Calculated properties

Calculations on the Al_Mg defect in cubic Mg4TeO7 [No. 216] (1 in 8) with HSE06 hybrid DFT yield a calculated HOMO-LUMO gap of 0.000 eV.

Calculations on cubic NaAg3I4 [No. 215] with PET-OMat-S (machine-learned potential) yield a compression modulus of 21 GPa.